Simulation summary

[r2SCAN+rVV10] polar o-phase (Pca21) ZrO2 (101) film with 8 layers of metal ions and vacuum on both sides, polar axis along c, N substituted for O on the positive face and F for O on the negative face, 1 of each per 37 Å² cell (remark: not checked against measurements): mean cation Bader charge in cation layer 7 (counted from the polarization's positive face) = 2.68 e, mean cation Bader charge in cation layer 8 (counted from the polarization's positive face) = 2.64 e
[HSE06] α-calcium fluoride, vanadium substituting for Ca (remark: less sure for a partly filled d or f shell; the host's gap may be too narrow; this method missed its lab check): transition level above valence band (+2/+1) = 2.18 eV, transition level below conduction band (+2/+1) = 7.26 eV, transition level above valence band (+1/0) = 5.52 eV, transition level below conduction band (+1/0) = 3.92 eV, transition level above valence band (0/-1) = 8.71 eV, transition level below conduction band (0/-1) = 0.74 eV